DFT results

When WSSe [P3m1] is calculated with PBE+D3(BJ), the formation energy per atom is -0.7 eV/atom.
When TiMoSe4 [P-6m2] is calculated with r²SCAN+rVV10 (remark: doubtful: it includes the strain energy of another functional's geometry), the formation energy per atom is -0.9 eV/atom.